Calculated properties

[LAK on r2SCAN geometries] amorphous oxide of In and Ga in the atomic ratio 3:1, In atom (bonded to 6 O at 2.09 to 2.38 Å) (the lower in coupling of 2 such), quenched structure 8, no defects (remark: such values missed their lab check, which had only other elements; a learned potential made the glass): quadrupole coupling C_Q of ¹¹⁵In = -211 MHz
[DFT-r2SCAN] amorphous In-Ga-Zn oxide (In:Ga:Zn = 5:1:3), In atom (bonded to 5 O; 2.53 Å from the defect) at interstitial H (charge -1; as a hydroxyl; nearest metals In at 2.5 Å, In at 2.6 Å, In at 2.6 Å, Ga at 2.7 Å and Zn at 3.0 Å) (remark: such values missed their lab check, which had only other elements; a learned potential made the glass; it may ionize in a larger cell; metals trap two of the electrons, and in HSE06 such forms are almost never as stable as charge +1): quadrupole coupling C_Q of ¹¹⁵In = -249 MHz, field-gradient asymmetry η = 0.52
[LAK on r2SCAN geometries] amorphous oxide of In and Zn in the atomic ratio 2:1, In atom (bonded to 5 O at 2.01 to 2.30 Å), quenched structure 4, no defects (remark: such values missed their lab check, which had only other elements; a learned potential made the glass): quadrupole coupling C_Q of ¹¹⁵In = -304 MHz
[LAK on r2SCAN geometries] amorphous indium gallium zinc oxide with an atomic ratio of In:Ga:Zn = 10:1:1, In atom (neighbours O at 2.10, 2.11, 2.23 and 2.51 Å; H at 1.79 Å; nearest metal In at 3.30 Å; 1.79 Å from the defect) at interstitial H (charge -1; as H on metal; nearest metals In at 1.8 Å, Ga at 2.3 Å, In at 2.9 Å, In at 2.9 Å and In at 3.7 Å) (remark: such values missed their lab check, which had only other elements; a learned potential made the glass; usually not the lowest form at this charge): quadrupole coupling C_Q of ¹¹⁵In = -342 MHz, field-gradient asymmetry η = 0.71
[LAK on r2SCAN geometries] amorphous In-Ga-Zn oxide (In:Ga:Zn = 2:1:3), In atom (bonded to 6 O at 2.14 to 2.28 Å), defect-free, quenched sample 6 (remark: such values missed their lab check, which had only other elements; a learned potential made the glass): quadrupole coupling C_Q of ¹¹⁵In = -106 MHz
[LAK on r2SCAN geometries] amorphous oxide of In and Zn in the atomic ratio 1:1, In atom (bonded to 6 O; 3.89 Å from the defect) at interstitial H (charge +1; as a hydroxyl; nearest metals Zn at 2.5 Å, Zn at 2.5 Å, Zn at 2.5 Å, In at 2.7 Å and In at 2.8 Å) (remark: such values missed their lab check, which had only other elements; a learned potential made the glass; includes a lasting rearrangement of the glass): quadrupole coupling C_Q of ¹¹⁵In = -78 MHz
[LAK on r2SCAN geometries] amorphous In-Ga-Zn oxide (In:Ga:Zn = 2:3:1), In atom (bonded to 6 O; 3.55 Å from the defect) at interstitial H (charge -1; as a hydroxyl; nearest metals Ga at 2.5 Å, In at 2.7 Å, Ga at 2.9 Å, In at 2.9 Å and Ga at 3.1 Å) (remark: such values missed their lab check, which had only other elements; a learned potential made the glass; metals trap two of the electrons, and in HSE06 such forms are almost never as stable as charge +1): quadrupole coupling C_Q of ¹¹⁵In = -307 MHz
[r2SCAN with semicore states] amorphous indium gallium zinc oxide with an atomic ratio of In:Ga:Zn = 2:1:1, In atom (bonded to 5 O at 2.05 to 2.20 Å), quenched structure 8, no defects (remark: such values missed their lab check, which had only other elements; a learned potential made the glass; the sign means little, as η is near 1): quadrupole coupling C_Q of ¹¹⁵In = 323 MHz